DFT results

indium gallium zinc oxide (InGaZnO₄) (P2/m, no. 10), Li_{Zn}–Zn_{Ga} center, ordered cations, ground-state configuration in each charge state by HSE06 (remark: the supercell may bias an open shell's anisotropy; a charge isn't stable at this strain; not checked against measurements) → change in defect formation energy at +2% biaxial strain in the (001) plane for charge state +1, with the Fermi level at the VBM 46 meV